Computed values

At the r2SCAN level, Cs3Ag2Cl2Br3 in I4/mmm (+1% uniaxial strain along [110]) shows a strain energy E_s of 0.375 meV per atom and a uniaxial tensile stress (negative in compression) of 0.317 GPa.

At the r2SCAN+rVV10 level, P2 Pb1 Zn1 in #122 ((001) biaxial strain, ε_∥ = +3%, ε_⊥ = 0) shows a strain energy E_s of 18.30 meV per atom and a ⟨σ_∥⟩ (tension positive) of 3.870 GPa.

According to GFN1-xTB (tight binding), ordered Ga0.5Al0.5P in #156 ([1-100]–[0001] shear strain: +2.4%) has a strain energy E_s of 1.215 meV per atom and a tangential stress of 0.753 GPa.

According to Stillinger-Weber (force field), Cd1 S1 Se2 Te1 Zn3 in #1 (under uniaxial strain of +1.6% in the [001] direction, other dimensions fixed) has a strain energy E_s of 2.262 meV per atom and a uniaxial tensile stress (negative in compression) of 1.796 GPa.

At the PET-OMat-S (machine-learned potential) level, Cu2 Ga1 In1 S4 in #82 ([001]–[110] shear strain: +1.8%) shows a strain energy E_s of 0.788 meV per atom and a tangential stress of 0.718 GPa.

At the r2SCAN+D3(BJ) level, Al2 Br1 I1 S2 in #8 ([010]–[100] shear strain: +2.4%) shows a strain energy E_s of 0.457 meV per atom and a tangential stress of 0.214 GPa.

At the MACE-MPA-0 (machine-learned potential) level, K2 Nb1 O6 Ta1 in #44 (biaxially strained by -1% in the (010) plane) (remark: doubtful: the cell's symmetry or starting geometry may have kept it from a lower structure) shows a strain energy E_s of 1.676 meV per atom and a ⟨σ_∥⟩ (tension positive) of -2.098 GPa.

At the r2SCAN+D3(BJ)-ATM level, wurtzite MgSe ((0001) biaxial strain, ε_∥ = +2%, ε_⊥ = 0) shows a strain energy E_s of 7.402 meV per atom and a ⟨σ_∥⟩ (tension positive) of 2.196 GPa.